Simulation summary

With r2SCAN+rVV10, we obtain for the etch step (*Ge)2(*GeH)SiH + F2(g) → (*Ge)(*GeH)SiHF + *GeF (F2 breaking the Si-Ge back bond; Ge in place of three of the site's Si neighbours) on Si(100)-(2×1):H with one H on each dimer atom (periodic surface cell, 1.18 nm² in area) a new silicon–fluorine bond length in the product of 1.60 Å and a new germanium–fluorine bond length in the product of 1.80 Å. With r2SCAN+rVV10, we obtain for the etch step (*O)2(*S)SiF + CH3F(g) → (*O)(*S)SiF2 + *OCH3 (CH3F breaking the Si-O back bond; S in place of one of the site's O neighbours) on hydroxylated α-cristobalite SiO2(101) with 4.9 single silanols per nm² (periodic surface cell, 1.63 nm² in area) a new silicon–fluorine bond length in the product of 1.58 Å and a new oxygen–carbon bond length in the product of 1.43 Å.